Simulation summary

At the r²SCAN level, SrZn [Pnma] shows a cell volume per atom of 31 Å^3/atom. According to PET-MAD-S 1.6 (machine-learned potential), Y8C3N [R-3m] has a shear modulus (VRH average) of 26.17 GPa, a Young's modulus (Voigt–Reuss–Hill average) of 67.30 GPa, an elastic stiffness constant C11 of 137.4 GPa, an elastic stiffness constant C12 of 39.72 GPa, an elastic stiffness constant C13 of 17.87 GPa and an elastic stiffness constant C33 of 74.08 GPa. At the r²SCAN level, the (110) surface of BaSr2Zn [P4/mmm] (8.4 Å film) shows a surface energy γ of 0.4 J/m^2. According to PBEsol, a (110) surface slab of MgMnAu2 (thickness ~9 Å, Al replacing the outermost Mg atoms) has a theoretical bandgap of 0.0 eV. At the HSE06 level, neutral antisite Ca on the I sublattice (Ca_I) (site 1 of 2) in Ca2HgI4 [R-3m] (28-site supercell) (remark: doubtful) shows a theoretical maximum bandgap in the neighbourhood of the Fermi energy of 1.391 eV and a total spin moment m_s of the cell of 1 Bohr magnetons. According to HSE06, a Ga dopant on a Ge site (Ga_Ge) (5-fold site) in CaZn4Ge3 [P4/mmm] (1 out of 12) has a substitutional energy of -0.2 eV. At the HSEsol+SOC level, Sc2IrO6(001) surface [P42/mnm] (film 14.0 angstroms in thickness) shows a theoretical bandgap of 0.0 eV. At the r²SCAN level, BaCa2MgSn2O8 [P-3] shows an effective mass of electrons of 0.41 m_e. At the r2SCAN+D4 level, alpha-thorium(IV) chloride(100) surface (film 9.7 angstroms in thickness) shows a valence band maximum below the vacuum level of 8.6 eV. At the PBEsol level, a neutral O interstitial in RaHfO3 [Pm-3m] (35-atom cell, from the pure elements) shows a defect formation energy of 3.9 eV. At the optB88-vdW level, a neutral Rb vacancy in Rb2TeO2F4 [I4/m] (36-atom cell) shows a total spin moment m_s of the cell of 1 Bohr magnetons and a largest atomic spin magnetic moment of 0.122 Bohr magnetons. At the PBEsol level, Cr substituting for Zr in reidite (ZrSiO4) [I41/a] (1 in 8) shows a substitutional energy of 7.7 eV.